{"formula": "water-solvated [Cu(C5H10NO2S)(H2O)2] complex", "case": "distorted tetrahedral, singlet, ligand bound by 1 amine N and 1 thioether S; ligand, in any protonation state: L-methioninate", "xc": "ωB97M-V/SMD//B3LYP-D4 with no outer waters", "Wiberg bond index between Cu and the amine N of the ligand": 0.14, "Wiberg bond order from Cu to the ligand's thioether S": 0.25, "lowest Cu–H2O bond order (Wiberg)": 0.07, "max. WBI(Cu–OH2)": 0.11}